First-principles data

Within r2SCAN, Au2Pd15La2 [R-3m] is found to have a number of electrons in occupied 5d states per La atom of 1.8, a La 5d-band center vs. E_F (occupied states) of -2.69 eV, a number of electrons in occupied 4f states per La atom of 0.2, a La 4f-band center vs. E_F (occupied states) of -1.98 eV, a number of electrons in occupied 4d states per Pd atom of 9.3 and a Pd 4d-band center vs. E_F (occupied states) of -2.52 eV.
Within r²SCAN+U, CoMgAs2O7 [P21/c] is found to have a number of electrons in occupied 2p states per O atom of 5.1 and an oxygen 2p band centre (filled states only, valence band top at zero) of -3.28 eV.
Within r²SCAN+rVV10, C13H11FeNO [P-1] is found to have a number of electrons in occupied 2p states per C atom of 2.8, a carbon 2p band centre (filled states only, valence band top at zero) of -5.23 eV, a number of electrons in occupied 2p states per O atom of 4.6 and an oxygen 2p band centre (filled states only, valence band top at zero) of -3.80 eV.
Within r2SCAN, Sr2LuSbO6 [R-3] is found to have a number of electrons in occupied 5p states per Sb atom of 1.1, an antimony 5p band centre (filled states only, valence band top at zero) of -4.27 eV, a number of electrons in occupied 2p states per O atom of 5.1 and an oxygen 2p band centre (filled states only, valence band top at zero) of -1.86 eV.
PtMn2O6 [P321] was studied in r²SCAN+U, where its number of electrons in occupied 3d states per Mn atom equals 4.8, its manganese 3d band centre (filled states only, valence band top at zero) equals -4.67 eV, its number of electrons in occupied 5d states per Pt atom equals 7.5, its platinum 5d band centre (filled states only, valence band top at zero) equals -4.27 eV, its number of electrons in occupied 2p states per O atom equals 4.9 and its oxygen 2p band centre (filled states only, valence band top at zero) equals -3.93 eV.
Within r²SCAN+rVV10, InPS4 [C2221] is found to have a number of electrons in occupied 5s states per In atom of 1.0, an indium 5s band centre (filled states only, valence band top at zero) of -6.22 eV, a number of electrons in occupied 5p states per In atom of 1.5, a number of electrons in occupied 3p states per P atom of 2.8, a number of electrons in occupied 3p states per S atom of 4.5 and a sulfur 3p band centre (filled states only, valence band top at zero) of -2.43 eV.
Within r²SCAN+rVV10, C14H18BrClN2 [P-1] is found to have a number of electrons in occupied 2p states per C atom of 2.8, a carbon 2p band centre (filled states only, valence band top at zero) of -5.03 eV, a number of electrons in occupied 1s states per H atom of 0.7, a hydrogen 1s band centre (filled states only, valence band top at zero) of -5.84 eV, a number of electrons in occupied 2p states per N atom of 3.5 and a nitrogen 2p band centre (filled states only, valence band top at zero) of -5.51 eV.
C12H22N10O8 [P-1] was studied in r²SCAN+rVV10, where its number of electrons in occupied 2p states per N atom equals 2.9 and its nitrogen 2p band centre (filled states only, valence band top at zero) equals -5.61 eV.
Bi2RhLa6 [P-62m] was studied in r²SCAN+rVV10, where its number of electrons in occupied 6s states per Bi atom equals 1.6, its Bi 6s-band center vs. E_F (occupied states) equals -10.88 eV, its number of electrons in occupied 6p states per Bi atom equals 3.5 and its Bi 6p-band center vs. E_F (occupied states) equals -2.53 eV.
Zn5TiMg4 [P4/mmm] was studied in r2SCAN, where its number of electrons in occupied 3d states per Ti atom equals 3.3, its Ti 3d-band center vs. E_F (occupied states) equals -1.32 eV, its number of electrons in occupied 3d states per Zn atom equals 10 and its Zn 3d-band center vs. E_F (occupied states) equals -7.61 eV.
Within r2SCAN, Al3IrTi [Pm-3m] is found to have a number of electrons in occupied 3d states per Ti atom of 3.0, a Ti 3d-band center vs. E_F (occupied states) of -1.84 eV, a number of electrons in occupied 5d states per Ir atom of 8.2, an Ir 5d-band center vs. E_F (occupied states) of -3.69 eV, a number of electrons in occupied 3p states per Al atom of 2.2 and an Al 3p-band center vs. E_F (occupied states) of -4.09 eV.
Within r2SCAN, In16Mg13 [I-43m] is found to have a number of electrons in occupied 5s states per In atom of 1.4, an In 5s-band center vs. E_F (occupied states) of -5.29 eV, a number of electrons in occupied 5p states per In atom of 2.5 and an In 5p-band center vs. E_F (occupied states) of -3.24 eV.